Calculated properties

We ran r2SCAN on tetragonal YScPb [I4/mmm] (-2.25% (001) biaxial strain) and found that its DOS within ~0.2 eV of E<sub>F</sub> is 1.190 states/eV per atom, its E<sub>strain</sub> is 12.75 meV/atom and its average in-plane normal stress (+ tensile, − compressive) is -3.478 GPa.